Computed values

According to binary-encounter-Bethe (BEB) theory on G0W0 levels//ωB97X-D3(BJ), gaseous RhF2(NH2) (name: amidodifluororhodium) (remark: not checked against measurements; a ground state's spin is unsure) has a total electron-impact ionization cross section at 100 eV of 10.9 Å², a total electron-impact ionization cross section at 200 eV of 9.49 Å², a total electron-impact ionization cross section at 500 eV of 6.03 Å² and a total electron-impact ionization cross section at 1000 eV of 3.78 Å².